DFT results

hydroxylated α-cristobalite SiO2(101) with 4.9 single silanols per nm², etch step (*O)SiF3 + H2O(g) → *OH + SiF3(OH)(g) (H2O breaking the last Si-O back bond; once the site has reacted with 2 HF), 1.63 nm² cell by transition-state theory on ωB97M-V//r²SCAN+rVV10 with a CCSD(T) cluster correction (remark: r2SCAN+rVV10 missed its lab check on barriers) → log10 of the rate of crossing the barrier in s⁻¹ (from the gas at 1 Torr, per free site, 25 °C) -13.0, log10 of the rate of crossing the barrier in s⁻¹ (from the gas at 1 Torr, per free site, 250 °C) -6.8, log10 of the rate of crossing the barrier in s⁻¹ (from the gas at 1 Torr, per free site, 600 °C) -3.3, log10 of the rate constant of crossing the barrier in s⁻¹ (from the adsorbed state, 25 °C) -11.0, log10 of the rate constant of crossing the barrier in s⁻¹ (from the adsorbed state, 250 °C) -0.9, log10 of the rate constant of crossing the barrier in s⁻¹ (from the adsorbed state, 600 °C) 4.5
dimer-reconstructed Si(100)-(2×1) surface with each dimer atom capped by one Cl, etch step Cl2(g) → Cl (near the surface, with no covalent bond to it) + Cl (on a further Si), with none of the surface's bonds parted (the first reaction of Cl2 near the Si-Ge back bond of (*Ge)SiCl3; once the site has reacted with 2 Cl2; Ge in place of three of the site's Si neighbours), 1.18 nm² cell by transition-state theory on HSE06-D3(BJ)//r²SCAN+rVV10 (remark: r2SCAN+rVV10 missed its lab check on barriers; a higher saddle may lie on the way; another bond may react more easily; includes the strain of a crowded layer) → log10 of the rate of crossing the barrier in s⁻¹ (from the gas at 1 Torr, per free site, 25 °C) -21.2, log10 of the rate of crossing the barrier in s⁻¹ (from the gas at 1 Torr, per free site, 250 °C) -11.0, log10 of the rate of crossing the barrier in s⁻¹ (from the gas at 1 Torr, per free site, 600 °C) -5.5, log10 of the rate constant of crossing the barrier in s⁻¹ (from the adsorbed state, 25 °C) -15.1, log10 of the rate constant of crossing the barrier in s⁻¹ (from the adsorbed state, 250 °C) -3.7